formula  space group  system  method  remark  ¹³C hyperfine A-tensor eigenvalue closest to zero [MHz]  A(¹³C) principal value (second largest in magnitude) [MHz]  ¹³C hyperfine principal value Azz (largest in magnitude) [MHz]  core spin-polarisation contribution to the ¹³C Fermi contact term [MHz]
C  Fd-3m, #227  O_C–Be_C center, charge -1, spin 1/2, about Cs symmetry, nucleus: C with 3 C at 1.48 to 1.49 Å, with the most spin  HSE06  -  85.6  85.7  323  -94.9
4H-SiC  P63mc  vanadium (V, which isn't a vacancy) on Si's site next to interstitial C, 4H polytype, charge +1, spin 1, on the quasi-cubic site of Si, about C3v symmetry, nucleus: C with 4 Si at 1.85 to 1.89 Å, 3.89 Å from the atom with the most spin, mean of 6 alike  HSE06  the ground state is unsure  2.83  2.96  5.17  -0.57